With HSE06 on r2SCAN geometries, we obtain for an O atom (bonded to 3 In and 1 Zn at 2.03 to 2.31 Å) in a-InGaZnO4 obtained at a quenching rate of 3 K ps⁻¹ (quenched, defect-free, sample ID 7) (remark: such values missed their lab check; a learned potential made the glass) a quadrupole coupling C_Q of ¹⁷O of -2.97 MHz.